Simulation summary

crystal	symmetry	method	result
Rb2Pm2PaS6	C2/m	r²SCAN+rVV10	cell volume per atom 30.8 A^3/atom
Ba3CuFe2O9	P-3m1	r²SCAN+U	net magnetization 0.00 μ_B/atom